When LuThPd2 (Pmc2_1) is calculated with r²SCAN, the density is 11.35 g/cm³, the energy above competing phases is -6 meV/atom, the cohesive energy is 5.48 eV/atom and the states at Fermi level is 0.87 per eV per atom. Experiment gives LiFeO2 (cubic, Fm-3m) a density of 4.368 g/cm³ (single crystal). We ran r2SCAN+U on LiFeO2 (Immm) and found that its density is 2.94 g/cm³ and its energy above competing phases is 306 meV/atom. We ran r²SCAN on Na2PtBi (P6_3/mmc) and found that its density is 7.41 g/cm³, its cohesive energy is 2.87 eV/atom and its states at Fermi level is 0.58 per eV per atom. When ordered K0.4Na0.6CdOF (P4mm) is calculated with r²SCAN, the density is 5.32 g/cm³, the energy above competing phases is 64 meV/atom and the cohesive energy is 3.48 eV/atom. We ran r²SCAN on Ba12Mg3Ir2 (Immm) and found that its density is 4.52 g/cm³, its cohesive energy is 2.67 eV/atom and its states at Fermi level is 0.80 per eV per atom. We ran r²SCAN on Mg2Zr7Pt (P4mm) and found that its density is 6.64 g/cm³, its energy above competing phases is 72 meV/atom, its cohesive energy is 5.09 eV/atom and its states at Fermi level is 0.90 per eV per atom. We ran GGA-PBE on UPt3B2 (P6/mmm) and found that its density is 16.20 g/cm³, its energy above competing phases is 274 meV/atom, its cohesive energy is 6.16 eV/atom and its states at Fermi level is 1.22 per eV per atom. We ran r²SCAN on ordered Rh2BiSb0.5As0.5 (Pm) and found that its density is 11.05 g/cm³, its energy above competing phases is 74 meV/atom, its cohesive energy is 4.30 eV/atom and its states at Fermi level is 0.51 per eV per atom. We ran r²SCAN on Zr2FeCo2NiSi4 (P-4m2) and found that its density is 6.47 g/cm³, its energy above competing phases is 13 meV/atom, its cohesive energy is 5.59 eV/atom and its states at Fermi level is 0.47 per eV per atom. When KTaSe3 (Pna2_1) is calculated with r2SCAN+rVV10, the density is 5.60 g/cm³, the energy above competing phases is -4 meV/atom, the cohesive energy is 4.57 eV/atom and the states at Fermi level is 0.17 per eV per atom. We ran GGA-PBE on NaCuMnSe2 (P2_1/m) and found that its density is 4.75 g/cm³, its energy above competing phases is 2 meV/atom and its cohesive energy is 3.34 eV/atom. We ran r²SCAN on La4Pb5 (C2/m) and found that its density is 8.83 g/cm³, its energy above competing phases is 6 meV/atom, its cohesive energy is 4.07 eV/atom and its states at Fermi level is 0.57 per eV per atom.